Relaxed structures from a DFT study of an O vacancy near the interface of SiO2 on relaxed Si0.5Ge0.5(001)

They can include metastable forms and reference structures, such as a clean host or a free molecule. Learned potentials proposed many of the starting structures, and made any amorphous part.

A periodic cell (Ge47H4O71Si89, charge -2), relaxed in HSE06:
211
Lattice="11.1006 0 0 0 11.1006 0 0.0499 0.6202 30.3851" pbc="T T T"
O 10.521 5.453 0.166
O 10.979 0.408 0.32
O 5.355 9.197 0.429
O 3.538 10.991 0.427
Ge 6.651 1.166 0.526
Ge 1.718 7.322 0.525
Si 4.711 4.79 0.736
Si 0.962 1.524 0.84
Si 6.615 6.317 0.77
Si 9.95 10.314 0.779
Si 9.519 4.434 0.934
Si 5.847 8.316 1.728
Si 2.723 0.349 1.813
Ge 5.648 2.935 1.93
Si 2.87 5.737 1.913
Ge 0.114 8.591 1.916
Si 8.248 0.164 2.041
Ge 10.95 3.033 2.176
Si 8.207 5.667 2.334
Ge 4.246 7.189 3.249
Ge 4.138 1.599 3.296
Si 1.462 4.387 3.33
Si 6.994 9.747 3.298
Si 1.546 9.917 3.29
Ge 9.748 7.196 3.352
Ge 9.585 1.552 3.497
Si 6.956 4.171 3.556
Ge 5.549 11.187 4.642
Ge 0.052 0.12 4.708
Si 2.796 2.997 4.716
Ge 0.046 5.734 4.726
Ge 5.529 5.679 4.743
Si 2.863 8.547 4.696
Si 8.381 8.533 4.767
Si 8.327 2.922 4.945
Ge 1.445 1.566 6.099
Si 4.124 4.338 6.144
Ge 1.474 7.14 6.102
Ge 7.011 7.08 6.105
Si 4.174 9.886 6.109
Si 9.739 9.884 6.139
Ge 6.933 1.461 6.171
Si 9.748 4.354 6.154
Ge 0.052 2.976 7.514
Ge 5.548 2.955 7.517
Si 2.781 5.7 7.514
Si 8.363 5.69 7.514
Ge 0.047 8.525 7.524
Ge 5.594 8.522 7.479
Si 2.807 11.242 7.487
Si 8.361 11.209 7.529
Ge 4.143 1.539 8.913
Ge 9.725 1.548 8.887
Si 1.446 4.333 8.907
Si 7 4.322 8.883
Ge 4.168 7.11 8.875
Ge 9.713 7.096 8.906
Si 1.466 9.89 8.902
Si 6.999 9.857 8.895
Si 2.803 2.975 10.283
Si 8.369 2.967 10.254
Ge 0.02 5.665 10.291
Ge 5.579 5.692 10.265
Si 2.815 8.509 10.28
Si 8.331 8.502 10.276
Ge 0.055 11.249 10.293
Ge 5.596 11.228 10.283
Si 4.161 4.335 11.649
Si 9.704 9.864 11.613
Ge 1.465 1.587 11.708
Ge 7.018 1.579 11.654
Si 9.707 4.3 11.673
Ge 1.456 7.071 11.668
Ge 6.97 7.106 11.693
Si 4.187 9.858 11.667
Ge 5.618 3.039 13.024
Si 8.33 5.652 13.025
Ge 11.067 8.468 12.988
Si 2.863 11.246 13.033
Si 8.392 11.245 12.995
Ge 0.036 2.999 13.111
Si 2.804 5.643 13.072
Ge 5.538 8.497 13.121
Si 1.413 9.853 14.268
Ge 9.715 1.542 14.447
Ge 4.268 1.59 14.408
Ge 9.693 7.005 14.422
Si 7.081 9.866 14.37
Si 1.448 4.344 14.544
Si 6.974 4.388 14.485
Ge 4.134 7.007 14.523
Si 8.382 3.025 15.749
Si 2.637 8.471 15.717
Si 2.809 2.859 15.846
Si 8.301 8.417 15.769
Ge 0.095 11.186 15.753
Ge 5.753 11.251 15.777
Ge 11.116 5.714 15.939
Ge 5.704 5.822 16.021
Ge 3.824 10.188 16.811
Si 2.046 0.817 16.927
Si 10.141 9.379 16.911
Si 6.258 8.063 16.975
Si 7.159 1.606 17.127
Si 0.801 7.734 17.061
Si 4.244 4.249 17.15
Ge 9.816 4.128 17.354
H 10.91 3.009 17.514
O 8.371 0.97 18.073
O 3.284 5.089 18.246
H 4.002 9.864 18.296
Si 5.478 2.644 18.373
O 9.776 9.872 18.456
O 1.861 0.756 18.599
O 6.585 8.352 18.587
O 1.014 7.599 18.713
O 4.378 1.498 18.824
Si 8.464 5.698 18.898
Si 8.933 11.04 19.172
O 0.849 5.107 19.373
Si 2.925 1.547 19.52
Si 2.368 4.606 19.486
O 9.771 6.577 19.526
O 2.339 3.026 19.59
Si 0.25 6.576 19.719
O 6.043 3.208 19.787
Si 6.647 9.165 19.946
O 7.633 10.434 19.92
O 9.892 0.669 20.286
O 8.053 4.837 20.325
O 5.183 9.702 20.453
Si 6.634 4.288 20.808
O 2.945 5.119 20.901
O 3.097 1.041 21.04
O 5.542 5.474 20.971
O 3.902 7.52 21.121
O 7.174 8.155 21.11
O 0.666 6.895 21.265
Si 4.132 5.979 21.523
Si 4.331 8.984 21.625
Si 10.368 11.378 21.777
O 9.871 9.861 22.006
O 3.001 9.772 22.062
O 0.856 11.407 22.088
O 6.752 3.511 22.229
Si 2.458 11.288 22.23
Si 6.819 8.119 22.672
Si 0.395 6.683 22.824
O 9.648 1.231 22.865
O 5.359 8.805 22.894
O 4.037 5.835 23.137
O 6.832 6.585 23.151
O 10.941 5.227 23.279
O 10.267 7.615 23.255
Si 9.531 9.018 23.323
O 7.937 8.907 23.525
O 2.973 0.679 23.689
Si 6.402 3.088 23.727
O 1.735 6.982 23.702
O 5.03 2.262 23.885
Si 9.12 1.872 24.237
O 7.531 2.063 24.236
Si 3.071 6.322 24.332
O 9.823 3.281 24.467
O 6.352 4.44 24.635
Si 10.046 4.853 24.569
Si 7.069 5.89 24.58
O 10.111 9.711 24.628
Si 3.956 1.416 24.733
O 8.653 5.654 24.74
O 2.725 5.037 25.24
O 3.851 7.383 25.28
O 9.447 0.962 25.527
O 3.073 2.465 25.582
O 6.449 6.918 25.686
O 4.649 11.516 25.826
O 10.866 5.154 25.925
Si 10.181 10.684 25.864
O 0.657 10.906 26.116
Si 3.143 3.901 26.289
Si 5.083 7.549 26.32
O 5.177 9.112 26.748
O 4.584 4.168 26.967
Si 4.472 10.531 27.112
O 9.509 10.008 27.175
O 2.887 10.331 27.359
O 2.143 3.904 27.534
Si 10.607 5.075 27.503
Si 1.439 10.988 27.517
O 4.834 6.689 27.672
O 1.441 1.427 27.94
O 9.107 5.58 27.858
O 10.806 3.552 28.071
Si 5.12 5.156 28.121
O 0.575 6.082 28.197
O 6.684 4.771 28.254
Si 1.185 2.943 28.375
O 5.035 11.128 28.532
Si 10.159 9.643 28.603
O 0.611 10.131 28.609
O 10.192 8.075 28.911
Si 7.96 5.427 28.981
Si 0.197 7.016 29.466
O 4.41 4.967 29.56
H 7.414 2.303 29.666
O 7.437 6.819 29.664
O 9.332 10.39 29.766
O 1.539 3.014 29.94
O 8.558 4.46 30.153
Si 5.054 11.266 30.175
H 2.794 8.925 30.352

A periodic cell (Ge94H8O143Si178), relaxed in HSE06:
423
Lattice="11.1006 11.1006 0 -11.1006 11.1006 0 0.0499 0.6202 30.3851" pbc="T T T"
O -0.651 5.534 0.134
O -0.663 16.663 0.151
O -0.147 11.458 0.347
O -0.135 0.355 0.35
O -5.72 9.185 0.416
O 5.37 9.184 0.424
Ge 1.689 7.319 0.504
O -7.546 10.963 0.451
O 3.544 10.963 0.466
Ge -4.446 12.258 0.526
Ge 6.65 12.256 0.527
Ge 1.692 18.425 0.512
Si 4.703 4.791 0.731
Si 4.702 15.9 0.719
Si 0.973 1.472 0.794
Si -4.477 6.309 0.767
Si -1.171 10.274 0.826
Si 9.938 10.275 0.829
Si 0.961 12.575 0.791
Si -4.479 17.41 0.772
Si -1.579 4.454 0.91
Si -1.578 15.565 0.919
Si -5.245 8.31 1.723
Si 5.85 8.309 1.728
Si -8.376 11.429 1.82
Si 2.71 11.434 1.828
Si 2.856 5.741 1.901
Ge 0.106 8.563 1.941
Ge -5.465 14.028 1.924
Ge 5.63 14.031 1.915
Si 2.86 16.843 1.902
Ge 0.109 19.665 1.949
Ge -0.119 3.037 2.102
Si -2.863 11.267 2.063
Si 8.239 11.267 2.059
Ge -0.12 14.143 2.105
Si -2.892 5.654 2.336
Si -2.896 16.758 2.344
Ge -6.864 7.195 3.242
Ge 4.23 7.194 3.241
Si 1.458 4.375 3.313
Si -4.109 9.739 3.308
Si 6.992 9.74 3.306
Si -9.555 9.902 3.301
Si 1.538 9.9 3.301
Ge -6.972 12.697 3.299
Ge 4.125 12.702 3.296
Si 1.462 15.476 3.315
Ge -1.365 7.181 3.37
Ge -1.366 18.284 3.375
Ge -1.497 1.581 3.464
Ge -1.498 12.684 3.466
Si 6.944 15.265 3.543
Si -4.156 15.265 3.551
Ge -5.558 11.181 4.646
Ge 5.54 11.184 4.641
Si 2.788 2.995 4.72
Ge -5.575 5.682 4.736
Ge 0.042 5.714 4.726
Ge 5.519 5.684 4.734
Si -8.24 8.54 4.712
Si 2.857 8.54 4.709
Ge -11.051 11.23 4.696
Ge 0.048 11.229 4.697
Si 2.789 14.097 4.724
Ge 0.042 16.814 4.727
Si -2.728 8.525 4.784
Si 8.37 8.529 4.785
Si -2.772 2.923 4.93
Si -2.771 14.023 4.935
Ge 1.44 1.561 6.105
Si 4.119 4.344 6.139
Ge -4.095 7.068 6.122
Ge 1.471 7.124 6.101
Si -6.932 9.887 6.122
Si -1.362 9.89 6.134
Si 4.167 9.887 6.117
Si 9.738 9.893 6.133
Ge 1.442 12.658 6.105
Si 4.123 15.443 6.141
Ge -4.102 18.172 6.117
Ge 1.472 18.225 6.102
Si -1.363 4.35 6.159
Ge -4.16 12.554 6.162
Ge 6.94 12.554 6.158
Si -1.361 15.45 6.162
Ge 0.042 2.97 7.519
Si -2.738 5.68 7.54
Si 2.779 5.696 7.524
Ge -5.512 8.52 7.492
Ge 0.045 8.522 7.518
Ge 5.584 8.522 7.491
Si -8.299 11.242 7.506
Si -2.738 11.206 7.534
Si 2.804 11.237 7.506
Si 8.361 11.208 7.534
Ge -5.552 14.054 7.503
Ge 0.045 14.066 7.519
Ge 5.552 14.05 7.507
Si -2.746 16.785 7.531
Si 2.781 16.795 7.524
Ge 0.041 19.624 7.515
Si 1.437 4.329 8.909
Ge -1.38 7.103 8.918
Ge 4.163 7.108 8.885
Si -9.648 9.881 8.908
Si -4.101 9.857 8.9
Si 1.46 9.875 8.912
Si 6.996 9.859 8.901
Ge -1.38 12.644 8.898
Ge 4.147 12.646 8.918
Ge 9.716 12.65 8.897
Ge -6.957 12.656 8.915
Si -4.108 15.403 8.893
Si 1.441 15.424 8.907
Si 6.996 15.397 8.899
Ge -1.393 18.207 8.908
Ge 4.164 18.208 8.882
Ge 0.028 5.665 10.31
Si -2.769 8.507 10.288
Si 2.815 8.502 10.301
Ge -5.501 11.241 10.283
Ge 0.047 11.238 10.303
Ge 5.6 11.235 10.297
Si -2.737 14.05 10.279
Si 8.363 14.046 10.293
Si -8.308 14.082 10.295
Si 2.798 14.073 10.294
Ge -5.529 16.781 10.269
Ge 0.013 16.762 10.285
Ge 5.573 16.778 10.266
Si -2.775 19.611 10.288
Si 2.81 19.606 10.287
Ge 0.042 22.346 10.3
Si -1.401 9.863 11.641
Si -1.413 20.976 11.637
Si -1.397 4.302 11.689
Ge -4.13 7.092 11.677
Ge 1.475 7.055 11.7
Si -6.919 9.875 11.65
Si 4.191 9.861 11.671
Ge -9.648 12.686 11.705
Ge -4.08 12.66 11.693
Ge 1.462 12.675 11.707
Ge 7.018 12.652 11.713
Si -6.948 15.44 11.668
Si -1.393 15.396 11.677
Si 4.159 15.431 11.663
Ge -4.128 18.19 11.682
Ge 1.45 18.157 11.661
Si -2.779 5.66 13.041
Ge -0.016 8.467 12.997
Si 2.866 11.244 13.038
Si -8.241 11.254 13.027
Ge -5.505 14.129 13.041
Si -2.767 16.755 13.031
Ge -0.019 19.58 12.969
Ge 0.032 2.997 13.122
Si 2.825 5.637 13.137
Ge -5.561 8.501 13.077
Ge 5.551 8.485 13.108
Si -2.714 11.221 13.059
Si 8.381 11.208 13.088
Ge 0.034 14.088 13.113
Ge 5.604 14.135 13.062
Si 2.785 16.731 13.082
Si 1.422 9.856 14.272
Si 1.402 20.976 14.251
Ge -1.385 6.995 14.418
Si -4.066 9.832 14.409
Ge -6.838 12.671 14.426
Ge 4.273 12.661 14.434
Ge -1.365 18.1 14.39
Si 7.047 9.794 14.453
Ge -1.376 12.646 14.476
Ge 9.706 12.67 14.483
Si -4.15 15.507 14.482
Si 6.938 15.537 14.512
Ge 4.069 18.193 14.461
Si 1.459 4.309 14.573
Ge 4.145 7.069 14.559
Si 1.466 15.398 14.557
Si 2.616 19.622 15.72
Ge 0.096 22.301 15.75
Si -2.715 8.453 15.77
Si 2.637 8.508 15.757
Ge -5.383 11.227 15.81
Ge 0.112 11.189 15.765
Ge 5.726 11.214 15.822
Si -2.794 14.097 15.77
Si 8.313 14.126 15.813
Si -2.698 19.486 15.806
Si -8.269 13.957 15.892
Si 2.837 13.951 15.893
Ge 0.064 16.836 15.934
Ge 0.048 5.725 15.973
Ge -5.464 16.877 16.045
Ge 5.505 16.939 15.956
Si -0.909 9.4 16.95
Ge -7.354 10.251 16.857
Ge 3.757 10.251 16.885
Si -0.906 20.503 16.935
Si -9.087 11.941 16.96
Si 2.024 11.941 16.979
Si 0.824 7.745 17.096
Si 0.825 18.852 17.079
Si -3.978 12.658 17.163
Si 7.114 12.664 17.163
Si 4.191 15.377 17.244
Ge -1.29 4.146 17.337
Si -4.157 7.312 17.257
Si -6.876 15.336 17.252
Ge -1.407 15.364 17.253
Si -3.927 18.245 17.435
H -0.31 3.069 17.82
H -0.518 14.336 17.97
O -2.751 12.031 18.083
O 8.334 12.055 18.109
O -3.468 6.195 18.207
O -4.734 8.455 18.298
H -7.174 9.857 18.317
H 3.957 9.87 18.346
O 3.2 16.182 18.326
O 3.278 5.069 18.355
O 6.464 8.312 18.386
Si -5.64 13.702 18.421
Si 5.465 13.752 18.402
O -1.308 9.855 18.486
O -1.297 20.979 18.467
O -9.3 11.847 18.617
O 1.813 11.85 18.637
O 1.034 7.653 18.747
O 1.032 18.753 18.729
O -6.798 12.605 18.809
O 4.283 12.691 18.814
Si -2.515 16.832 18.817
Si -2.32 5.455 19.061
Si -2.201 10.998 19.195
Si 8.907 11.006 19.195
O 0.85 5.178 19.47
Si -8.236 12.638 19.546
O 0.781 16.302 19.493
O -1.354 17.796 19.468
O 2.236 3.005 19.602
Si 2.338 4.585 19.584
O -1.286 6.592 19.599
Si 2.849 12.689 19.557
O 2.156 14.129 19.596
Si 2.274 15.711 19.575
Si 0.312 6.668 19.808
Si -4.567 9.087 19.779
Si 6.583 9.052 19.817
O -3.52 10.309 19.836
O 7.599 10.297 19.835
O -5.029 14.199 19.839
O 6.166 14.201 19.791
Si 0.235 17.801 19.771
O -3.217 16.061 20.086
O -6.01 9.619 20.318
O 5.126 9.583 20.311
O -1.279 11.767 20.302
O 9.834 11.756 20.309
O -3.032 4.785 20.36
O -4.069 7.957 20.843
Si -4.507 15.381 20.787
O 7.092 7.967 20.918
Si 6.638 15.305 20.851
O 5.492 16.442 20.901
O -5.652 16.507 20.902
O 2.886 5.034 21.025
O -7.994 12.128 21.041
O 2.892 16.143 20.993
O 3.818 7.451 21.106
O 3.132 12.202 21.056
O 3.869 18.524 21.068
O 0.655 7.09 21.322
O 0.532 18.223 21.298
Si -6.805 8.905 21.544
Si 4.302 8.924 21.548
Si 4.126 17.002 21.539
Si 4.09 5.931 21.57
Si -0.7 11.407 21.777
Si 10.383 11.388 21.795
O -8.096 9.731 22.019
O 3.028 9.786 21.993
O -1.193 9.896 22.015
O 0.901 11.418 22.013
O -1.239 20.983 22.026
O -10.219 11.379 22.06
Si -8.618 11.253 22.233
Si 2.496 11.299 22.222
O -4.227 14.687 22.215
O 6.804 14.562 22.261
Si -4.299 7.951 22.447
Si 6.802 7.967 22.51
O -5.713 8.706 22.742
O 5.385 8.731 22.757
Si 0.488 6.87 22.908
O -1.339 12.387 22.876
O 9.73 12.377 22.878
Si 0.456 17.979 22.889
O -4.288 6.443 23.006
O -4.322 17.557 23.051
O 4.106 5.809 23.178
O -3.141 8.706 23.227
O 4.127 16.888 23.151
O -0.127 5.426 23.275
O 7.956 8.692 23.325
Si -1.603 9.094 23.339
O -0.171 16.541 23.261
Si -1.606 20.201 23.376
O -0.568 7.902 23.519
O 1.893 18.131 23.599
O -0.547 19.028 23.566
O 1.888 7.072 23.674
O -8.059 11.751 23.666
O 3.018 11.764 23.678
Si -4.607 14.182 23.708
O -5.989 13.356 23.809
Si 6.484 14.144 23.782
O 5.092 13.352 23.902
O -1.388 3.466 24.223
O -3.493 13.127 24.193
Si -1.888 13.066 24.226
Si 9.204 13.065 24.235
O 7.596 13.087 24.274
O -1.326 14.548 24.282
Si 3.145 17.425 24.323
Si 3.145 6.347 24.366
Si -1.054 4.986 24.523
Si -3.998 5.912 24.512
Si -1.053 16.089 24.536
Si -4.018 17.003 24.542
O -4.641 15.51 24.649
O -2.401 5.858 24.684
O -1.547 9.967 24.657
Si -7.075 12.538 24.688
Si 3.987 12.524 24.733
O 6.496 15.515 24.659
O -2.422 16.922 24.699
O -1.536 21.12 24.66
O 2.713 16.169 25.225
O 2.718 5.087 25.259
O 3.906 7.417 25.298
O 3.89 18.504 25.262
O -7.966 13.62 25.477
O 3.089 13.599 25.52
O -4.636 6.973 25.561
O 6.468 6.953 25.616
O -1.426 12.322 25.584
O 9.739 12.365 25.591
O 4.659 11.536 25.84
O -6.401 11.565 25.813
O -0.252 5.118 25.909
Si -1.015 10.796 25.888
Si 10.119 10.829 25.893
O -0.242 16.272 25.912
O 0.594 10.654 26.016
O 0.623 21.752 26.01
Si 3.153 3.915 26.265
Si -5.965 7.587 26.281
Si 5.141 7.58 26.329
Si 3.134 15.018 26.264
O -5.882 9.148 26.705
O 5.217 9.14 26.758
O 4.567 15.308 26.943
O -6.519 15.302 26.955
Si 4.462 10.536 27.112
Si -6.609 10.554 27.08
O -1.676 10.207 27.242
O 9.455 10.241 27.246
O -8.202 10.335 27.266
O 2.868 10.309 27.289
Si -9.681 10.921 27.394
Si 1.394 10.919 27.4
O 2.131 3.852 27.485
Si -0.508 5.051 27.491
O 2.118 14.973 27.49
Si -0.506 16.165 27.493
O 4.926 17.819 27.631
O 4.916 6.709 27.673
O -9.772 12.495 27.673
O 1.327 12.497 27.674
O -2.007 5.563 27.839
O -2.004 16.676 27.844
O -0.323 14.634 28.032
O -0.313 3.532 28.056
Si -5.967 16.266 28.121
Si 5.131 16.28 28.1
O 0.564 6.052 28.189
O 0.569 17.145 28.214
Si 1.155 2.866 28.275
Si 1.144 13.971 28.268
O -4.415 15.843 28.27
O 6.679 15.846 28.256
O -6.09 11.127 28.525
O 4.982 11.131 28.544
Si -0.966 9.687 28.596
O 0.59 10.169 28.585
Si -0.94 20.797 28.593
O 0.623 21.263 28.581
O -0.902 8.096 28.772
O -0.886 19.204 28.757
Si -3.145 5.411 28.972
Si -3.139 16.517 28.979
Si 0.165 7.041 29.409
Si 0.167 18.149 29.419
O 4.398 16.124 29.534
O 4.401 4.992 29.552
O -3.667 6.805 29.658
H -3.664 13.405 29.683
H 7.423 13.397 29.676
O -3.665 17.909 29.666
O 1.563 2.83 29.828
O -1.783 10.318 29.831
O 9.341 10.317 29.83
O 1.545 13.937 29.824
O -2.541 4.451 30.147
Si -6.041 11.253 30.168
Si 5.047 11.254 30.183
O -2.529 15.557 30.152
H 2.768 8.937 30.362
H 2.773 20.043 30.372
